Computed values

Compound & Case & Functional & Remark & Initial-state oxygen 1s core-electron binding energy minus its mean value in the film without defects [eV] & O 1s binding energy shift without final-state effects, relative to the same atom in the absence of the defect [eV] \\
\hline
amorphous InGaZnO$_4$ & O atom (bonded to 2 In, 1 Ga and 1 Zn; 2.91 Å from the defect) at an O vacancy (charge +2; the missing O was bonded to 1 In and 2 Zn; nearest metals In at 2.2 Å, Zn at 2.4 Å, Zn at 2.5 Å, Ga at 2.7 Å and Ga at 2.8 Å) & r2SCAN meta-GGA & not checked against measurements; a learned potential made the glass; without the cell's charged background, about 0.2 eV higher per unit of positive charge; with the core hole its sign may differ & 0.38 & -0.02 \\